Task: estimate the HSE result for Hf on Al's site in wurtzite AlN (space group P63mc) (charge 0, spin 1/2, about Cs symmetry, nucleus: N with 3 Al at 1.87 to 1.90 Å and 1 Hf at 2.12 Å, 2.12 Å from the atom with the most spin).
Answer: net p spin on the atom (in its PAW sphere) 0.014 electrons

Q: What does PBEsol ΔSCF on r2SCAN+rVV10 geometries give for a C atom (in C12H30HfN3; bonded to 2 H, N and C; one of 6 alike) of reacted Hf(NEt2)4 (split into C12H30HfN3 (on O) and C4H10N (on Mo)) on Mo(110) with half a monolayer of O adsorbed at three-fold hollows in a (2×1) pattern (adsorbed at an areal density of 0.55/nm²) (remark: its lab check passed, but had no case like this; other products may be lower)?
A: The core-level C 1s binding energy (from the Fermi level, calibrated to one measured line) is 285.48 eV.

Q: What does PBEsol ΔSCF on r2SCAN+rVV10 geometries give for a surface O atom (bonded to Si, and to Ga of the adsorbate; 0.3 Å below the adsorbate-free surface's top heavy atom) beside the adsorbed product of the step O-Ga(NMe2)2* + H → O-Ga(NMe2)(NMeCH2)* + H2 (earlier: Ga(NMe2)3 monomer binds at O-H and loses NMe2 as HNMe2) on SiO2(101) (α-cristobalite, single SiOH: 4.9 nm⁻²) (adsorbed at an areal density of 0.61/nm²) (remark: its lab check passed, but had no case like this; the product may have lower forms)?
A: The core-level O 1s binding energy (from the vacuum level of the adsorbate-free surface, calibrated to one measured line) is 536.90 eV and the core-level O 1s binding-energy shift (relative to the substrate's own line) is -1.04 eV.

Task: estimate the PBEsol on HSE06 geometries result for an O vacancy with 2 N in place of 2 O beside it (charge +6; 4.0 Å into the amorphous InGaZnO4 from the interface; nearest its centre are N at 1.0 Å, N at 1.0 Å and O at 2.6 Å) in a stack of model 2 of an amorphous SiO2 film on amorphous InGaZnO4 (remark: atoms' shifts narrowly missed their lab check; one small model of the interface; includes a wider rearrangement of the stack; an unsure alignment; atoms move off their sites; the defect has rebonded away from its first site).
Answer: initial-state Ga 2p binding-energy shift caused by the defect (one atom 3.2 Å from the defect's centre, the lower in value of 2 sorts there) 0.60 eV, initial-state Ga 2p binding-energy shift caused by the defect (one atom 3.2 Å from the defect's centre, the higher in value of 2 sorts there) 1.11 eV, initial-state In 3d binding-energy shift caused by the defect (one atom 3.5 Å from the defect's centre) 1.89 eV, initial-state Zn 2p binding-energy shift caused by the defect (one atom 3.6 Å from the defect's centre) 1.06 eV, initial-state O 1s binding-energy shift caused by the defect (one atom 3.7 Å from the defect's centre) 1.11 eV and initial-state Zn 2p binding-energy shift caused by the defect (one atom 3.7 Å from the defect's centre) 1.04 eV